Q: What does GGA-PBEsol give for Mg₂SnGeAs₄ (space group I4̄, tetragonal)?
A: The elastic constant C13 is 44.68 GPa, the elastic constant C33 is 67.99 GPa, the elastic constant C44 is 32.89 GPa, the Poisson's ratio from the Hill-averaged bulk and shear moduli is 0.312, the polycrystalline longitudinal sound velocity is 4.432 km s⁻¹ and the transverse acoustic velocity v_T in polycrystalline form is 2.315 km s⁻¹.

Q: What does r²SCAN give for Sc2RuCo (space group P4/mmm)?
A: The elastic constant C13 is 82.51 GPa, the elastic constant C33 is 252.3 GPa, the elastic constant C44 is 56.25 GPa, the Poisson's ratio from the Hill-averaged bulk and shear moduli is 0.291, the polycrystalline longitudinal sound velocity is 5.888 km s⁻¹ and the transverse acoustic velocity v_T in polycrystalline form is 3.195 km s⁻¹.

Task: estimate the HSE result for Ca₃Li₂Zn₂P₄ (space group P3̄m1, trigonal).
Answer: elastic constant C13 28.95 GPa, elastic constant C33 101.5 GPa, elastic constant C44 43.48 GPa, Poisson's ratio from the Hill-averaged bulk and shear moduli 0.193, polycrystalline longitudinal sound velocity 6.367 km s⁻¹ and transverse acoustic velocity v_T in polycrystalline form 3.927 km s⁻¹

Q: What does HSE give for Mg₂AlSn (space group I4/mmm, tetragonal)?
A: The elastic constant C13 is 38.46 GPa, the elastic constant C33 is 94.57 GPa, the elastic constant C44 is 17.62 GPa, the Poisson's ratio from the Hill-averaged bulk and shear moduli is 0.327, the polycrystalline longitudinal sound velocity is 4.501 km s⁻¹ and the transverse acoustic velocity v_T in polycrystalline form is 2.280 km s⁻¹.

Task: estimate the GGA-PBEsol result for TaNbZnNi (space group P4mm, tetragonal).
Answer: elastic constant C13 151.7 GPa, elastic constant C33 243.3 GPa, elastic constant C44 81.95 GPa, direction-averaged Drude plasma frequency 5.183 eV, ħω_p,ab 5.214 eV and bare c-axis plasma frequency ω_p,c 5.121 eV

Task: estimate the HSE result for CdAu₂Al (space group P4/mmm, tetragonal).
Answer: elastic constant C13 108.7 GPa, elastic constant C33 164.0 GPa, elastic constant C44 44.70 GPa, Poisson's ratio from the Hill-averaged bulk and shear moduli 0.421, polycrystalline longitudinal sound velocity 3.274 km s⁻¹ and transverse acoustic velocity v_T in polycrystalline form 1.207 km s⁻¹

Task: estimate the GGA-PBEsol result for O3-NaScO₂ (space group R3̄m, rhombohedral).
Answer: elastic constant C13 40.43 GPa, elastic constant C33 175.3 GPa, elastic constant C44 51.37 GPa, Poisson's ratio from the Hill-averaged bulk and shear moduli 0.223, polycrystalline longitudinal sound velocity 7.694 km s⁻¹ and transverse acoustic velocity v_T in polycrystalline form 4.595 km s⁻¹

Task: estimate the GGA-PBEsol result for LiTiNO (space group P6̄m2, hexagonal).
Answer: elastic constant C13 67.24 GPa, elastic constant C44 118.5 GPa and Poisson's ratio from the Hill-averaged bulk and shear moduli 0.326

Q: What does HISS+SOC give for Mg₂CdHgTe₄ (space group I4̄, tetragonal)?
A: The elastic constant C13 is 34.96 GPa, the elastic constant C33 is 54.06 GPa, the elastic constant C44 is 20.93 GPa, the Poisson's ratio from the Hill-averaged bulk and shear moduli is 0.337, the polycrystalline longitudinal sound velocity is 3.389 km s⁻¹ and the transverse acoustic velocity v_T in polycrystalline form is 1.682 km s⁻¹.

Q: What does HSE12s give for Mo₃In (space group P4/mmm, tetragonal)?
A: The elastic constant C13 is 131.9 GPa, the elastic constant C33 is 232.4 GPa, the elastic constant C44 is 118.1 GPa, the Poisson's ratio from the Hill-averaged bulk and shear moduli is 0.278, the polycrystalline longitudinal sound velocity is 5.483 km s⁻¹ and the transverse acoustic velocity v_T in polycrystalline form is 3.041 km s⁻¹.

Q: What does GGA-PBEsol give for RbCu3SSe (space group P3m1)?
A: The elastic constant C13 is 13.24 GPa, the elastic constant C33 is 18.27 GPa, the elastic constant C44 is 15.37 GPa, the Poisson's ratio from the Hill-averaged bulk and shear moduli is 0.259, the polycrystalline longitudinal sound velocity is 2.793 km s⁻¹ and the transverse acoustic velocity v_T in polycrystalline form is 1.592 km s⁻¹.

Task: estimate the GGA-PBEsol result for HfGa₂Al (space group I4/mmm, tetragonal).
Answer: elastic constant C13 59.06 GPa, elastic constant C33 205.9 GPa, elastic constant C44 85.16 GPa, direction-averaged Drude plasma frequency 5.143 eV, ħω_p,ab 5.233 eV and bare c-axis plasma frequency ω_p,c 4.957 eV

Task: estimate the GGA-PBEsol result for HfTiNbIn (space group P4mm, tetragonal).
Answer: elastic constant C13 94.64 GPa, elastic constant C33 145.9 GPa, elastic constant C44 72.82 GPa, Poisson's ratio from the Hill-averaged bulk and shear moduli 0.317, polycrystalline longitudinal sound velocity 4.415 km s⁻¹ and transverse acoustic velocity v_T in polycrystalline form 2.287 km s⁻¹

Q: What does GGA-PBEsol give for Ti₂NSb (space group R3m, rhombohedral)?
A: The elastic constant C13 is 99.72 GPa, the elastic constant C33 is 257.5 GPa, the elastic constant C44 is 97.30 GPa, the direction-averaged Drude plasma frequency is 4.941 eV, the ħω_p,ab is 5.244 eV and the bare c-axis plasma frequency ω_p,c is 4.272 eV.

Task: estimate the HSE result for MgMnCo₂ (space group P4/mmm, tetragonal) (remark: doubtful: it relaxed to a cell whose proportions differ from the given one's by over 8%).
Answer: elastic constant C13 42.06 GPa, elastic constant C33 116.9 GPa, elastic constant C44 62.51 GPa, maximum atom-resolved spin moment 4.126 μB, Poisson's ratio from the Hill-averaged bulk and shear moduli 0.208 and polycrystalline longitudinal sound velocity 4.968 km s⁻¹

Q: What does GGA-PBEsol give for Ba₂LuO₃F (space group P4/nmm, tetragonal)?
A: The elastic constant C13 is 60.48 GPa, the elastic constant C33 is 147.8 GPa, the elastic constant C44 is 30.95 GPa, the Poisson's ratio from the Hill-averaged bulk and shear moduli is 0.307, the polycrystalline longitudinal sound velocity is 4.495 km s⁻¹ and the transverse acoustic velocity v_T in polycrystalline form is 2.370 km s⁻¹.